Simulation summary

Ir3Ge7-type Mo₃Sb₇; DFT-PBE (remark: doubtful); density of states within about 0.4 eV of the Fermi energy: 0.719 states/eV per atom
B20 AuBe, (001) surface, 4.7 Å thin film; DFT (r2SCAN); surface energy γ: 1.04 J/m²
HfSnSi₂O₈ [I-4m2]; HSE06@PBE; computed band gap E_g: 4.76 eV
Li₅In₄, (0001) thin film, around 9 Å thick, {111} surface in the parent cubic setting, substitutional Na on the outermost Li sites; WC+SOC (remark: doubtful); density of states within about 0.2 eV of the Fermi energy: 0.354 states/eV per atom
In2Ga2P2SbAs [Pm]; DFT (r2SCAN); formation energy per atom: -0.34 eV per atom
Ga₁₀AlSbP₁₂ [P1]; DFT-PBEsol (remark: doubtful: the gap is so narrow that the bands may be inverted); directionally averaged hole effective mass (harmonic mean): 0.797 mₑ
Zn₃SSeTe [Cm], (010) surface, 6.1 Å thin film; PET-MAD-S 1.6+D3(BJ) (machine-learned potential); surface energy γ: 0.58 J/m²
wurtzite GaAs [P6₃mc], (10-10) surface, 3.4 Å thin film; HSE06@PBE; computed lowest direct bandgap: 2.660 eV [experiment: bulk GaAs (zincblende, F-43m): band gap = 1.4 eV]
In2TeSe [P63mc]; SevenNet-l3i5+D3(BJ) (machine-learned potential); G_Hill: 10.08 GPa; isotropic Young's modulus in the Voigt–Reuss–Hill (VRH) scheme: 27.01 GPa; elastic modulus C11: 48.45 GPa; elastic modulus C12: 24.11 GPa; elastic modulus C13: 17.51 GPa; elastic modulus C33: 40.61 GPa
TiCuAl₄ [P4/nmm]; EAM (force field) (remark: doubtful: it relaxed to a cell whose proportions differ from the given one's by over 8%); volume: 19.0 Å³ per atom
Sn₃SiGe₄ [P-43m]; PBE+D3(BJ); density of states within about 0.4 eV of the Fermi energy: 0.044 states/eV per atom
Sn3PbSe4 [Pm-3m], Cu substituting for Sn, 1 in 12; DFT-PBEsol (remark: doubtful); substitutional energy: 1.47 eV
GaAl4PAs4 [R3m], neutral As vacancy (site 3 of 4), 40-atom cell, from the pure elements; DFT-PBE (remark: doubtful); E_form: 3.77 eV
1T-HfSe₂ [P-3m1], atomically thin sheet, 4L; hybrid DFT (HSE06); ionization potential: 5.96 eV
MoCoSi [F-43m], (110) surface, 5.9 Å thin film; DFT-PBE; average nearest-neighbour interatomic distance: 2.327 angstrom; slab thickness between the outermost nuclei: 4.049 angstrom; shortest interatomic distance: 2.255 angstrom
BiSbTe₃ [Cm]; SevenNet-0+D3(BJ) (machine-learned potential); volume: 32.5 Å³ per atom
fcc Cu, (001) surface, 14.5 Å thin film; CHGNet 0.3.0 (machine-learned potential); surface energy γ: 1.02 J/m² [experiment: Cu (Fm-3m): mean surface energy = 1.65 J/m² (solid-vapour)]
GaIn₃O₆ [Cm]; PBE+D3(BJ) (remark: doubtful); directionally averaged hole effective mass (harmonic mean): 2.627 mₑ
Ni₂GeSi [P2₁/m], (001) surface, 11.3 Å thin film; DFT-PBE; density of states within about 0.2 eV of the Fermi energy: 0.422 states/eV per atom
HfSnSiGeO₈ [Imm2]; DFT-PBEsol; Sn₂SiGeO₈–Hf₂SiGeO₈ mixing energy (Immm endmembers as reference): 9.684 meV atom⁻¹
rocksalt HfN [Fm-3m], (001) surface, 13.6 Å thin film; DFT-PBE; work function Φ: 2.25 eV [experiment: HfN (Fm-3m): work function = 3.7 eV]
AgCu [P4/nmm], (001) surface, 14.3 Å film; DFT (LDA); work function Φ: 4.80 eV
CoAl₇ [P2/m]; DFT-PBEsol; shortest interatomic distance: 2.561 angstrom
NaIn₂ [P6/mmm]; DFT-PBE; density of states within about 0.4 eV of the Fermi energy: 0.405 states/eV per atom